Simulation summary

Ag3Al (space group C2/c); N12; average DOS within approximately ±0.4 eV of the Fermi level 0.290 states/eV per atom
Nb5Pd2 (space group I4/mmm), neutral C interstitial, 35-atom cell; DFT (r2SCAN); average DOS within approximately ±0.4 eV of the Fermi level 0.818 states/eV per atom
TiCoAl2 (space group P4/mmm); DFT-PBEsol; average DOS within approximately ±0.4 eV of the Fermi level 0.753 states/eV per atom
trilayer nickelate La4Ni3O8, Ni-site Sb (site 2 of 2), 1 in 6; DFT-PBEsol; average DOS within approximately ±0.4 eV of the Fermi level 0.217 states/eV per atom; near-EF spin polarization -23.34 %; M_tot per cell 1.62 μB; highest spin moment of any atom 0.817 μB
B2 CoSi; WC; average DOS within approximately ±0.4 eV of the Fermi level 0.681 states/eV per atom; near-EF spin polarization -36.91 %; highest spin moment of any atom 0.477 μB
Ba2Sr2Ca3 (space group R-3m), Hf substituting for Ca (next to 3 Ba, 1 Ca and 4 Sr), 1 in 12; OFR2; average DOS within approximately ±0.4 eV of the Fermi level 1.520 states/eV per atom
ZrRu3C (space group Pm-3m); HSE12s; average DOS within approximately ±0.4 eV of the Fermi level 0.208 states/eV per atom
Sr2AuZn3 (space group Fmmm), neutral Zn vacancy (site 2 of 2), 36-atom cell; r2SCAN+SOC; average DOS within approximately ±0.4 eV of the Fermi level 0.585 states/eV per atom